tetragonal titanium rhodium silicide (TiRh2Si) (space group I4/mmm) by MACE-MPA-0 (machine-learned potential) → lowest optical phonon frequency at Γ (imaginary shown as negative) 111.0 cm-1
tetragonal HfIn2 intermetallic (space group P4/mmm), Sn replacing In, 1 in every 16 substituted by rMS-RPBEl (remark: doubtful: it includes the strain energy of another functional's geometry) → substitution energy E_sub -0.4 eV
RhZnSb (space group F-43m), (110) surface, 8.6 Å film by PET-OMat-S (machine-learned potential) → surface energy per unit area 0.8 J/m^2
cubic radium telluride (RaTe) (space group Fm-3m), (110)-oriented surface, 12.6 Å thick layer by N12-SX → calculated band gap 2.1 eV
TaNbV2O6 (space group R3), Mo substituting for V (site 1 of 2), 1 in 8 by DFT-HSE06 (remark: doubtful: it includes the strain energy of another functional's geometry) → substitution energy E_sub 2.3 eV
Ti2VGe6 (space group C222), (001) surface, 6.7 Å film by DFT-r2SCAN → E_vac − EF 4.1 eV
monoclinic HPbOI (space group C2/m), two-dimensional crystal, 1-layer-thick film by BEEF-vdW → IP 5.9 eV
trigonal Y2CuAl3 intermetallic (space group P3m1), Zn replacing Cu, 1 in every 4 substituted by DFT-r2SCAN → electronic density of states near the Fermi level (within about 0.4 eV) 0.386 states/eV per atom
tetragonal InAl5 intermetallic (space group P4/mmm) by GAM (remark: without LO-TO splitting) → maximum zone-center phonon frequency (no LO-TO splitting) 373 cm-1
orthorhombic titanium iridium germanide (TiIrGe) (space group Pnma) by BEEF-vdW → electronic density of states near the Fermi level (within about 0.4 eV) 0.694 states/eV per atom
cubic TiFe4Zn intermetallic (space group F-43m), Ga replacing Zn, 1 in every 4 substituted by BEEF-vdW (remark: doubtful: it includes the strain energy of another functional's geometry) → substitution energy E_sub -0.5 eV
tetragonal Ca3LaSn12 intermetallic (space group P4/mmm), neutral Sn antisite on the Ca site (site 2 of 2), 32-atom simulation cell, with respect to the elemental phases by DFT-PBEsol (remark: doubtful) → formation energy 2.1 eV